{"compound": "CuSiSbS", "space_group": "R3m", "method": "PET-OMAD-S (machine-learned potential)", "min. optical phonon freq. at Γ (imag. as negative) [cm⁻¹]": 53.30, "lattice thermal conductivity at 300 K, averaged over x, y and z [W/(m·K)]": 9.577, "300 K lattice thermal conductivity (LTC) transverse to the c axis [W/(m·K)]": 10.43, "c-axis κ_lat at 300 K [W/(m·K)]": 7.870, "direction-averaged lattice contribution to the thermal conductivity at 300 K with every element isotopically pure [W/(m·K)]": 9.707}
{"compound": "AgLiAu6", "space_group": "Cmmm", "method": "PET-MAD-S 1.6 (machine-learned potential)", "min. optical phonon freq. at Γ (imag. as negative) [cm⁻¹]": 49.60}
{"compound": "CdClI", "space_group": "P3m1", "method": "rVV10", "min. optical phonon freq. at Γ (imag. as negative) [cm⁻¹]": 76.92}
{"compound": "AlLaB2O6", "space_group": "R-3", "method": "r²SCAN+D3(BJ)-ATM", "min. optical phonon freq. at Γ (imag. as negative) [cm⁻¹]": 110.2, "mean electronic dielectric constant ε_∞": 3.268, "static refractive index n(0) averaged over directions": 1.808, "optical birefringence (extraordinary minus ordinary)": -0.079}